DFT results

Zr2Pt3S3Se7 (space group P3m1), neutral Zr vacancy (next to 6 Se), 45-atom cell by r2SCAN+D3(BJ) => density of states within about 0.4 eV of the Fermi level 0.263 states/eV per atom
orthorhombic platinum silicide (space group Pnma, #62), Al_Si center, 25% Al doping by GGA-PBEsol => density of states within about 0.4 eV of the Fermi level 0.206 states/eV per atom
copper titanium chromium sulfide (Cu2TiCr3S8) (space group R-3m, #166) by GGA-PBEsol => density of states within about 0.4 eV of the Fermi level 0.341 states/eV per atom, spin polarisation near the Fermi level 49.13 %, largest spin moment on one atom 2.611 μB, energy of mixing from CuTi2S4 and CuCr2S4 in the Fd-3m structure -1.637 meV/atom
güggenite (MgCu2O3) by GGA-PBE => density of states within about 0.4 eV of the Fermi level 0.375 states/eV per atom, spin polarisation near the Fermi level 4.88 %, largest spin moment on one atom 0.082 μB; vs expt.: ordered moment = 0.32 μB (for Cu)
tantalum molybdenum nitride (TaMo3N4) (space group C2/m, #12) by GGA-PBE => density of states within about 0.4 eV of the Fermi level 0.435 states/eV per atom
ZrN (space group I4/mmm), neutral N vacancy, under +3% of biaxial strain in the (001) plane, 32-atom cell by GGA-PBE => density of states within about 0.4 eV of the Fermi level 0.376 states/eV per atom
tetragonal yttrium dicarbide (space group I4/mmm, #139), Ca_Y center, 1 out of 8 by r²SCAN => density of states within about 0.4 eV of the Fermi level 0.236 states/eV per atom
Zr3C2 (space group R3m), Si substituting for C (site 1 of 2), 12.5% Si by GGA-PBE (remark: doubtful: the average over energy may be far from the value at the Fermi level itself, and can even change the other way) => density of states within about 0.4 eV of the Fermi level 0.484 states/eV per atom
GeSi7 (space group R3), neutral Si-on-Ge antisite, 32-atom cell by optB88-vdW => density of states within about 0.4 eV of the Fermi level 0.112 states/eV per atom
ZrMo2 intermetallic (space group I41/amd, #141), V_Mo[0] center, -0.8% biaxial strain in the (001) plane, 24-atom supercell by LDA => density of states within about 0.4 eV of the Fermi level 0.851 states/eV per atom
L21 Co2CrSi, As_Si center, 1 out of 8 by GGA-PBE => density of states within about 0.4 eV of the Fermi level 0.610 states/eV per atom, net spin moment of the cell 33 μB, largest spin moment on one atom 2.039 μB
fluorite-type Al2Cu, C_i[0] center, 24-atom host supercell by AM05 => density of states within about 0.4 eV of the Fermi level 0.296 states/eV per atom
TiNiSi2 (space group Pmmm), Ta substituting for Ti, under +1.5% of biaxial strain in the (010) plane ({110} on the underlying tetragonal axes), 12.5% Ta by GGA-PBE => density of states within about 0.4 eV of the Fermi level 0.509 states/eV per atom
D019 WCo3 by GGA-PBE (remark: doubtful: the average over energy may be far from the value at the Fermi level itself, and can even change the other way) => density of states within about 0.4 eV of the Fermi level 0.842 states/eV per atom, spin polarisation near the Fermi level -7.48 %
alpha-Zr (space group P63/mmc), neutral Zr vacancy, 36-atom cell by GGA-PBE => density of states within about 0.4 eV of the Fermi level 1.150 states/eV per atom
hafnium molybdenum nitride (HfMoN2) (space group P-6m2, #187) by r²SCAN => density of states within about 0.4 eV of the Fermi level 0.520 states/eV per atom
CoNi3Si8 (space group Pm-3m), neutral Si vacancy, 24-atom cell by GGA-PBEsol => density of states within about 0.4 eV of the Fermi level 0.264 states/eV per atom
ordered W0.5Mo0.5SeTe (space group Pm, #6), Sb_Se center (site 3 of 4), 25% Sb doping by PBE+D3(BJ) => density of states within about 0.4 eV of the Fermi level 0.360 states/eV per atom
ordered Ge0.5Si2Sn0.5C2 (space group P3m1, #156), B_C center (site 1 of 4), 1 out of 12 by GFN1-xTB (tight binding) => density of states within about 0.4 eV of the Fermi level 0.050 states/eV per atom
TaAsP (space group C2/m, #12) by r²SCAN => density of states within about 0.4 eV of the Fermi level 0.115 states/eV per atom
Nb2CAl (space group R-3m), P substituting for C, 1 in 7 by GGA-PBE => density of states within about 0.4 eV of the Fermi level 0.592 states/eV per atom
TaSiC2 (space group P63mc, #186), In_Si center, 1 out of 8 by RPBE => density of states within about 0.4 eV of the Fermi level 0.301 states/eV per atom
LiMgPdHg intermetallic (space group F-43m, #216), Au_Hg center, 1 out of 8 by rev-vdW-DF2 => density of states within about 0.4 eV of the Fermi level 0.337 states/eV per atom
tungsten iridium oxide (WIrO4) (space group I41md, #109), Sb_Ir center, 25% Sb doping by PW91 => density of states within about 0.4 eV of the Fermi level 0.462 states/eV per atom
CeMg2Si2-type BaPd2As2 by GGA-PBEsol => density of states within about 0.4 eV of the Fermi level 0.506 states/eV per atom
ordered PtS0.5SeTe0.5 (space group Cm, #8), P_S center, 1 out of 6 by GGA-PBEsol => density of states within about 0.4 eV of the Fermi level 0.272 states/eV per atom
niobium molybdenum boride (NbMoB4) (space group P6/mmm, #191), Ta_Nb center, 1 out of 4 by WC => density of states within about 0.4 eV of the Fermi level 0.379 states/eV per atom
ordered TiVSi0.5Ge1.5 (space group Fmm2, #42) by GGA-PBEsol => density of states within about 0.4 eV of the Fermi level 0.691 states/eV per atom, energy of mixing from TiVGe2 and TiVSi2 in the Pmm2 structure 6.470 meV/atom
Y2Pd2Pb intermetallic (space group P4/mbm, #127), Pd_Pb[0] center, 30-atom host supercell by r²SCAN => density of states within about 0.4 eV of the Fermi level 0.500 states/eV per atom
ZrTi4N5 (space group Immm) by LDA => density of states within about 0.4 eV of the Fermi level 0.424 states/eV per atom
cesium rubidium silver fluoride (Cs2RbAgF6) (space group Fm-3m, #225) by LDA (remark: doubtful: the average over energy may be far from the value at the Fermi level itself, and can even change the other way) => density of states within about 0.4 eV of the Fermi level 0.541 states/eV per atom
NbWAl10 (space group P312), neutral Al vacancy (site 3 of 5), 36-atom cell by GGA-PBE (remark: doubtful) => density of states within about 0.4 eV of the Fermi level 0.342 states/eV per atom